PBEsol ΔSCF on r2SCAN+rVV10 geometries gives a C atom (in a molecule with no bond to the surface; bonded to 3 H and Hf; one of 2 alike) of intact adsorbed HfCp2Me2 on α-cristobalite SiO2(101) with 4.9 single silanols per nm² (coverage 0.61 per nm²) (remark: not checked against measurements) a core-level C 1s binding-energy shift (relative to C bonded to 3 H and Hf in gaseous HfCp2Me2) of -0.28 eV.
HSE06 ΔSCF on r2SCAN+rVV10 geometries gives a C atom (in C4H10O3P; bonded to 2 H, C and P) of reacted BuPO3H2 (split into C4H10O3P (on Hf) and H (on O)) on amorphous HfO2 surface with OH at an areal density of 6.7 nm⁻² (coverage 0.42 × 10¹⁴ cm⁻²) (remark: not checked against measurements; one small patch, and a learned potential made the glass; other products may be lower) a core-level C 1s binding-energy shift (relative to C bonded to 2 H, C and P in gaseous BuPO3H2) of -1.38 eV.